DFT results

Q: What does DFT (r2SCAN) give for ordered Ga0.5Al0.5BN2 (space group R3m) ((0001) in-plane biaxial strain of +0.5%)?
A: The lowest zone-center optical phonon frequency (negative if imaginary) is 140.2 1/cm, the average lattice thermal conductivity at room temperature is 15.57 W m-1 K-1, the lattice thermal conductivity perpendicular to the c axis at room temperature is 17.19 W m-1 K-1 and the average lattice thermal conductivity of the isotopically pure crystal at room temperature is 15.90 W m-1 K-1.

Q: What does DFT (r2SCAN) give for CdIn4SSb4 (space group R3m)?
A: The lowest zone-center optical phonon frequency (negative if imaginary) is 25.07 1/cm.

Q: What does PET-MAD-S 1.6 (machine-learned potential) give for Ag2GeMgSe4 (space group I-4) (+1.6% [100] uniaxial strain)?
A: The lowest zone-center optical phonon frequency (negative if imaginary) is 22.39 1/cm.

Task: estimate the PET-OMat-S (machine-learned potential) result for Cd2Mg2SeTe3 (space group P3m1).
Answer: lowest zone-center optical phonon frequency (negative if imaginary) 24.45 1/cm

Task: estimate the DFT-PBEsol result for Al3As2In4Sb5 (space group R3m) (+3% [0001] uniaxial strain).
Answer: lowest zone-center optical phonon frequency (negative if imaginary) 22.77 1/cm

Q: What does PET-MAD-S 1.6 (machine-learned potential) give for MoP2V (space group Imm2)?
A: The lowest zone-center optical phonon frequency (negative if imaginary) is 188.0 1/cm.

Task: estimate the DFT (r2SCAN) result for Cd2ZnSeTe2 (space group I-4m2) (+1.2% shear strain between [001] and [100]).
Answer: lowest zone-center optical phonon frequency (negative if imaginary) 40.63 1/cm

Task: estimate the PET-OMAD-S (machine-learned potential) result for ordered InP0.6Sb0.4 (space group R3m).
Answer: lowest zone-center optical phonon frequency (negative if imaginary) 27.90 1/cm

Task: estimate the hybrid DFT (HSE06) result for B11 AgTi (sheared by +2.4% between the [100] and [001] axes).
Answer: lowest zone-center optical phonon frequency (negative if imaginary) 86.01 1/cm

Q: What does MACE-MPA-0 (machine-learned potential) give for Ag5Li (space group Pmmm)?
A: The lowest zone-center optical phonon frequency (negative if imaginary) is 37.20 1/cm.

Task: estimate the DFT-PBEsol result for NiPdSn (space group I4/mmm).
Answer: lowest zone-center optical phonon frequency (negative if imaginary) 77.61 1/cm

Task: estimate the WC result for AsGaNa (space group C2/m).
Answer: lowest zone-center optical phonon frequency (negative if imaginary) 79.47 1/cm

Task: estimate the DFT-PBEsol result for Au5Ag (space group P4/mmm).
Answer: lowest zone-center optical phonon frequency (negative if imaginary) 39.13 1/cm

Task: estimate the MACE-MPA-0 (machine-learned potential) result for B2Co2Hf (space group I4/mmm).
Answer: lowest zone-center optical phonon frequency (negative if imaginary) 156.8 1/cm

Q: What does DFT (r2SCAN) give for RbCaSbBr6 (space group P312)?
A: The lowest zone-center optical phonon frequency (negative if imaginary) is 21.28 1/cm.

Q: What does PET-OMat-S (machine-learned potential) give for FeSi2 (space group Fm-3m)?
A: The lowest zone-center optical phonon frequency (negative if imaginary) is 298.0 1/cm.